WNb2C3 (P-3m1) (under 7.5 GPa) was studied in PBE, where its change in volume equals -2.204 %.
B3 zinc monoxide was studied in B3LYP, where its calculated band gap equals 2.65 eV. In the lab, it shows a band gap of 3.27 eV (zinc blende).
Cs4PbSnSe6 (Cm) was studied in LDA, where its calculated band gap equals 0.78 eV.
ordered Hf0.5Zr0.5O2 (P-4m2) (under biaxial strain of -3% in the (100) plane) was studied in PBEsol, where its lowest optical phonon at the zone centre (negative if imaginary) equals 72.94 cm⁻¹, its mean electronic relative permittivity equals 5.466 and its long-wavelength refractive index (mean over directions) equals 2.338.